Compound	Symmetry	System	Functional	Remark	Result
ZrNbGe2Sb2	P4mm	-3% biaxial strain in the (001) plane	DFT-LDA	-	theoretical E_g 0.00 eV
ordered Sb₂Te₀.₅Se₂.₅	Cm, No. 8	-	r²SCAN+D3(BJ)	-	average volume per atom 28.1 Å³/atom
NiSbO₂	C222₁, No. 20	uniaxial ε_[100] = +3%, ε_⊥ = 0	DFT (PBEsol)	-	magnetic moment per atom 0.26 μB/atom
Pb₂SnSSe₂	P3̄m1, No. 164	+2% equibiaxial strain in (101̄0), other strain components zero	vdW-DF2	-	strain energy 8.082 meV atom⁻¹; mean biaxial stress (tension positive) 1.957 GPa
Pd₉AlSn₂	P3̄m1, No. 164	-	TM	-	average volume per atom 15.3 Å³/atom
GaAl₂P₂As	P3m1, No. 156	-	DFT (r2SCAN)	-	cell length a 3.914 Å; unit-cell parameter c 9.582 Å; crystallographic density D_x 3.404 g/cc; average nearest-neighbor distance ⟨d_NN⟩ 2.380 Å; shortest Ga–neighbor distance in the first coordination shell 2.387 Å; longest center-to-vertex distance in the Ga coordination polyhedron 2.450 Å
ordered AgTe₀.₂₅S₁.₇₅	P1, No. 1	biaxially strained by +2.4% in the (001) plane	DD-RSH-CAM	-	theoretical minimum vertical band gap 2.758 eV
LaPbO	P4/nmm, No. 129	-	MACE-MPA-0 (machine-learned potential)	-	maximum zone-centre vibrational frequency of the computational cell 451.3 cm^-1
CsRbH2I4	I422	-	hybrid DFT (HSE06)	-	average volume per atom 41.9 Å³/atom
MgAu2GeS4	I-4	-	DFT (PBEsol)	-	average volume per atom 21.5 Å³/atom
MoMn2Al	Fm-3m	-3% biaxial strain in the (001) plane	DFT (PBEsol)	-	average DOS within approximately ±0.2 eV of the Fermi level 0.819 states/eV per atom; Fermi velocity averaged over the Fermi surface 2.438 10⁵ m/s; electron spin polarization in an energy window around E_F -58.90 %; maximum atom-resolved spin moment 0.595 μ_B; strain energy 28.16 meV atom⁻¹; mean biaxial stress (tension positive) -12.16 GPa
Ta2Cr3Mn	R-3m	-	MACE-MPA-0 (machine-learned potential)	-	average volume per atom 13.7 Å³/atom
ordered Ga₀.₂₅Al₀.₇₅N	R3m, No. 160	under 4 GPa	DFT (r2SCAN)	-	average volume per atom 10.5 Å³/atom
Cu3RhAl4	Cmmm	-	HISS	-	theoretical E_g 0.00 eV
MnCd3Se4	P-42m	-	N12	doubtful	harmonic average of the effective mass of holes over crystal directions 0.386 m_0
WMo₂	Fmmm, No. 69	-	DFT (r2SCAN)	-	speed of sound (shear waves, polycrystal) 3.240 km/s; Debye temperature from elastic constants 429.0 K
ordered Mg₀.₅Cd₀.₅S	I4̄2d, No. 122	-	r²SCANh	-	theoretical E_g 3.32 eV
ZnAu₂Al	P4/mmm, No. 123	-	DFT (r2SCAN)	-	average DOS within approximately ±0.2 eV of the Fermi level 0.226 states/eV per atom; Fermi velocity averaged over the Fermi surface 12.47 10⁵ m/s; intraband plasma frequency ω_p (isotropic average) 8.226 eV; intraband plasma frequency ω_p (E ∥ ab) 8.389 eV; ħω_p,c 7.891 eV; orientation-averaged ρλ product 10.18 10⁻¹⁶ Ω m²
ZrRhP	F4̄3m, No. 216	-	hybrid DFT (HSE06)	-	theoretical minimum vertical band gap 2.369 eV
GaAl5Sb6	C222	-	DFT (r2SCAN)	-	lowest optical phonon frequency at Γ (imaginary shown as negative) 63.53 cm^-1; direction-averaged lattice contribution to the thermal conductivity at room temperature 39.50 W m⁻¹ K⁻¹; lattice thermal conductivity (κ_xx + κ_yy + κ_zz)/3 at room temperature with one isotope per element 40.46 W m⁻¹ K⁻¹
K₂AlH₅	P4/mmm, No. 123	-	GW (G0W0 from r²SCAN)	-	theoretical E_g 4.81 eV
Si4CGe3	Amm2	at 9 GPa	DFT (PBEsol)	-	average DOS within approximately ±0.2 eV of the Fermi level 0.095 states/eV per atom
BaAg2Pb2	I4/mmm	-	LDA+SOC	-	average DOS within approximately ±0.2 eV of the Fermi level 0.388 states/eV per atom
SrY2F8	C2/m	-	vdW-DF-cx	-	theoretical E_g 7.07 eV